Simulation summary

AlN, carbon on the nitrogen site ($\mathrm{C_{N}}$), charge 0, spin 1/2, about Cs symmetry, nucleus: N with 4 Al at 1.89 to 1.92 Å, 3.01 Å from the atom with the most spin, mean of 2 alike by DD-PBE0 on HSE06 geometries → ¹⁴N Fermi contact hyperfine constant 5.49 MHz, ¹⁴N dipolar HFCC A$_{dip}$ (A∥ = A$_{iso}$ + 2A_dip) 2.72 MHz, ¹⁴N nuclear quadrupole coupling constant 0.24 MHz, integrated spin magnetization in the atom's Voronoi volume 0.049 electrons
beta-N$_{4}$Si$_{3}$, carbon–boron complex ($\mathrm{C_{N}}$–$\mathrm{B_{Si}}$), charge -1, spin 1/2, on the N site with 3 Si at a mean 1.73 Å, about Cs symmetry, nucleus: N with 3 Si at 1.73 to 1.75 Å, 2.95 Å from the atom with the most spin, mean of 2 alike by PBEsol on HSE06 geometries → ¹⁴N Fermi contact hyperfine constant 2.83 MHz, ¹⁴N dipolar HFCC A$_{dip}$ (A∥ = A$_{iso}$ + 2A_dip) 0.77 MHz, ¹⁴N nuclear quadrupole coupling constant -2.16 MHz, integrated spin magnetization in the atom's Voronoi volume 0.013 electrons
sinoite (N$_{2}$OSi$_{2}$), vacancy–boron complex ($\mathrm{V_{N}}$–$\mathrm{B_{Si}}$), charge -1, spin 1/2, about C1 symmetry, nucleus: N with 3 Si at 1.71 to 1.83 Å, 3.2 Å from the atom with the most spin by DD-PBE0 on HSE06 geometries (remark: this charge is never the stable one) → ¹⁴N Fermi contact hyperfine constant 28.9 MHz, ¹⁴N dipolar HFCC A$_{dip}$ (A∥ = A$_{iso}$ + 2A_dip) 1.66 MHz, ¹⁴N nuclear quadrupole coupling constant -2.36 MHz, integrated spin magnetization in the atom's Voronoi volume 0.045 electrons
monoclinic HfO$_{2}$, silicon–nitrogen complex ($\mathrm{Si_{Hf}}$–$\mathrm{N_{O}}$), charge +2, spin 1/2, on the O site with 3 Hf at a mean 2.08 Å, about C1 symmetry, nucleus: N with 1 O at 1.36 Å, 1 Si at 1.82 Å and 1 Hf at 2.22 Å, part of the defect and with the most spin by DD-PBE0 on HSE06 geometries → ¹⁴N Fermi contact hyperfine constant 37.1 MHz, ¹⁴N dipolar HFCC A$_{dip}$ (A∥ = A$_{iso}$ + 2A_dip) 40.7 MHz, integrated spin magnetization in the atom's Voronoi volume 0.735 electrons
α-quartz O$_{2}$Si (P3$_{2}$21), nitrogen–aluminum complex ($\mathrm{N_{O}}$–$\mathrm{Al_{Si}}$), charge 0, spin 1, about C1 symmetry, nucleus: N with 1 Si at 1.77 Å and 1 Al at 1.93 Å, part of the defect and with the most spin by r2SCAN on HSE06 geometries (remark: in a test radical the isotropic part was over 25% off the all-electron value) → ¹⁴N Fermi contact hyperfine constant 47.5 MHz, ¹⁴N dipolar HFCC A$_{dip}$ (A∥ = A$_{iso}$ + 2A_dip) -21.7 MHz
MgO, nitrogen on the oxygen site ($\mathrm{N_{O}}$), charge 0, spin 1/2, about D3d symmetry, nucleus: N with 6 Mg at 2.13 to 2.14 Å, part of the defect and with the most spin by DD-PBE0 on HSE06 geometries → ¹⁴N Fermi contact hyperfine constant 11.6 MHz, ¹⁴N dipolar HFCC A$_{dip}$ (A∥ = A$_{iso}$ + 2A_dip) 36.2 MHz, ¹⁴N nuclear quadrupole coupling constant 6.98 MHz, integrated spin magnetization in the atom's Voronoi volume 0.803 electrons
tetragonal rutile O$_{2}$Sn, vacancy–nitrogen complex ($\mathrm{V_{O}}$–$\mathrm{N_{O}}$), charge +2, spin 1/2, about C2v symmetry, nucleus: N with 3 Sn at 2.07 to 2.25 Å, part of the defect and with the most spin by PBEsol on HSE06 geometries → ¹⁴N Fermi contact hyperfine constant 23.6 MHz, ¹⁴N dipolar HFCC A$_{dip}$ (A∥ = A$_{iso}$ + 2A_dip) 37.3 MHz, ¹⁴N nuclear quadrupole coupling constant 2.50 MHz, integrated spin magnetization in the atom's Voronoi volume 0.837 electrons
diamond cubic Si (Fd-3m), C on Si's site next to interstitial N, charge 0, spin 1/2, about C1 symmetry, nucleus: N with 3 Si at 1.73 to 1.79 Å, part of the defect, 1.73 Å from the atom with the most spin by HSE06 → ¹⁴N Fermi contact hyperfine constant 6.36 MHz, ¹⁴N dipolar HFCC A$_{dip}$ (A∥ = A$_{iso}$ + 2A_dip) 1.01 MHz, ¹⁴N nuclear quadrupole coupling constant -2.52 MHz, electric field gradient asymmetry parameter 0.69, integrated spin magnetization in the atom's Voronoi volume 0.021 electrons, s contribution to the site's PAW-sphere spin magnetisation 0.002 electrons